Calculated properties

r2SCAN run on χ-phase Ti5Re24 finished: modulus of rigidity (G) = 99.5 GPa, E = 271 GPa, lateral contraction ratio ν = 0.36, crystallographic density Dx = 17.7 g/cm3, bulk modulus B = 330 GPa, universal anisotropy factor AU = 0.12
r2SCAN run on TaMnRh6 in P4/mmm finished: modulus of rigidity (G) = 136 GPa, E = 345 GPa, lateral contraction ratio ν = 0.27, crystallographic density Dx = 12.5 g/cm3, bulk modulus B = 250 GPa, universal anisotropy factor AU = 0.53